compound & symmetry & case & functional & remark & result \\
\hline
HfZrNi4B4 & Cmmm & - & DFT (PBEsol) & - & near-Fermi-level density of states (DOS, window half-width ≈ 0.4 eV) 0.550 states/eV per atom; G_VRH 158.5 GPa; Young's modulus (Voigt–Reuss–Hill average) 393.7 GPa; highest Γ-point phonon frequency of the simulation cell 704.9 cm⁻¹; energy of mixing ΔE_mix (reference states: HfNi2B2 and ZrNi2B2, both in space group I4/mmm) 0.309 meV per atom; Poisson's ratio (Voigt–Reuss–Hill average) 0.242 \\
cubic NiCo3Si8 & Pm-3m & - & r²SCAN+rVV10 & - & near-Fermi-level density of states (DOS, window half-width ≈ 0.4 eV) 0.276 states/eV per atom \\
monoclinic GaIn3As2NSb & Cm & - & r2SCAN meta-GGA & - & near-Fermi-level density of states (DOS, window half-width ≈ 0.4 eV) 0.174 states/eV per atom \\
tetragonal Cu4Zr6TiSc & I4mm & (001) in-plane biaxial strain of +2.4%, no out-of-plane cell relaxation & DFT (PBEsol) & - & near-Fermi-level density of states (DOS, window half-width ≈ 0.4 eV) 0.795 states/eV per atom; energy difference ΔE with respect to the unstrained lattice 15.34 meV per atom; avg. in-plane stress (+ = tension) 5.399 GPa \\
3R-niobium disulphide & - & - & HSE06+D3(BJ) & - & near-Fermi-level density of states (DOS, window half-width ≈ 0.4 eV) 0.601 states/eV per atom \\
tetragonal Al3Cr8B & P422 & fixed W8Al3B cell & DFT (PBEsol) & - & near-Fermi-level density of states (DOS, window half-width ≈ 0.4 eV) 0.900 states/eV per atom \\
monoclinic CuAuNi2 & C2/m & - & mBEEF & doubtful & near-Fermi-level density of states (DOS, window half-width ≈ 0.4 eV) 0.815 states/eV per atom \\
RhAs & Pnma & - & r2SCAN meta-GGA & - & near-Fermi-level density of states (DOS, window half-width ≈ 0.4 eV) 0.442 states/eV per atom \\
AlB2-type tantalum diboride & P6/mmm & - & MN12-L & - & near-Fermi-level density of states (DOS, window half-width ≈ 0.4 eV) 0.322 states/eV per atom \\
B5AlN4As2 & P3m1 & - & r2SCAN meta-GGA & - & near-Fermi-level density of states (DOS, window half-width ≈ 0.4 eV) 0.091 states/eV per atom \\
trigonal MoTi5N6 & P-3m1 & - & AM05 & - & near-Fermi-level density of states (DOS, window half-width ≈ 0.4 eV) 0.470 states/eV per atom \\
monoclinic Pt3Ru6NbTa2 & C2/m & under 8 GPa pressure & r2SCAN meta-GGA & - & near-Fermi-level density of states (DOS, window half-width ≈ 0.4 eV) 0.655 states/eV per atom \\